DFT results

Within PBEsol + dilute-defect thermodynamics with r²SCAN vibrations, Si vacancy in Mo5Si3 (I4/mcm) (site of multiplicity 4 and symmetry 422) (remark: the same calculation in r2SCAN missed its lab check on diffusion in compounds) is found to have a lg cd at thermal equilibrium, 400 °C, stoichiometric material, cd per lattice site of -12.1, a log10 ceq (per lattice site) at 400 °C, Mo-rich by 0.2 at.% of -8.2 and a log10 ceq (per lattice site) at 400 °C, Si-rich by 0.2 at.% of -16.1.
Within PW6B95-D3(BJ)//ωB97X-D3(BJ), the gas-phase silylation GaF3 + SiH4 → Ga(SiH3)F2 + HF (remark: not checked against measurements) is found to have a ΔH‡(298 K) relative to separated reactants on the singlet surface of 108.2 kJ/mol.
Within ωB97M-V//r²SCAN+rVV10 with a CCSD(T) cluster correction, the etch step (*Si)2(*SiH)Si(OH) + HF(g) + H2O(g) → (*Si)2(*SiH)SiF + H2O(g) + H2O(g) (HF replacing OH, with H2O as the proton's relay) on Si(100)-(2×1) with mixed OH/H termination, one OH and one H on every dimer, all OH on a common side of the row (simulation cell with a 1.18 nm² cross-section parallel to the surface) (remark: r2SCAN+rVV10 missed its lab check on barriers; a higher saddle may lie on the way) is found to have an intrinsic barrier from the adsorbed state of 0.91 eV, a saddle-point energy relative to the separated reactants of -0.43 eV, a reverse activation barrier relative to the adsorbed products of 0.64 eV and an effective activation energy Ea,eff (largest uphill climb from any state to a later one, desorption included) of 1.03 eV.
the wet-etch reaction in which aqueous OH⁻ breaks the Si-Si bond of silicon modeled as a SiF3-SiH3 cluster (3 additional explicit water molecules, 1 M etchant, associative mechanism) was studied in LC-ωPBE-D3(BJ)/SMD//B3LYP-D4 (remark: this method missed its lab check), where its relative Gibbs energy of the pre-reactive complex (25 °C, separated reactants as zero) equals 44.6 kJ/mol, its Gibbs free energy of the first intermediate (adduct) relative to the separated reactants at 25 °C equals 16.5 kJ/mol, its ΔG of the second intermediate vs. separated reactants (adduct, 25 °C) equals -69.8 kJ/mol, its Gibbs energy of the third transition state relative to the separated reactants (Si-Si breaks, 25 °C) equals 21.8 kJ/mol, its G_rel of intermediate 3 (bond cleaved, new substituent on the central atom, 25 °C, zero at isolated reactants) equals 3.2 kJ/mol and its ΔG‡ of TS4 measured from the separated reactants at 25 °C (step with 2 H transfers) equals 7.6 kJ/mol.